Simulation summary

With r2SCAN, we obtain for titanium diboride (P6/mmm, no. 191) (AlB2-type structure, in tension along [0001], other stresses relaxed) (remark: not checked against measurements; approximate; only a few wavevectors were tested) an ideal strength (true stress, limited by phonon instability) of 60.9 GPa and an engineering strain at which the crystal first becomes unstable in tension of 25.3 %.
Calculations on silicon dioxide (P3₁21, no. 152) (α-quartz structure, in tension along [2-1-10], other stresses relaxed) with r2SCAN (remark: not checked against measurements; very rough; only a few wavevectors were tested) yield an ideal strength (true stress, limited by phonon instability) of 34.6 GPa and an engineering strain at which the crystal first becomes unstable in tension of 25.5 %.